DFT results

| Compound | Case | Functional | Remark | Activation barrier (from the adsorbed state) [eV] | Transition-state energy (relative to the separated reactants) [eV] | Reverse barrier [eV] | Overall barrier (largest rise from any state to a later one) [eV] |
|---|---|---|---|---|---|---|---|
| fluorine-passivated Si(100)-2×1 surface with one fluorine atom on each dimer atom | etch step F2(g) → F (on a further Si and a further Si) + F (on the site's neighbour Si), with the surface's Si-Si parted (the first reaction of F2 near the Si-Si dimer bond of (*O)2(*SiF)SiF; O inserted in two of its back bonds), in-plane cell area of 1.18 nm² | HSE06-D3(BJ)//r2SCAN+rVV10 | r2SCAN+rVV10 missed its lab check on barriers; another bond may react more easily | 0.16 | 0.12 | 6.45 | 0.16 |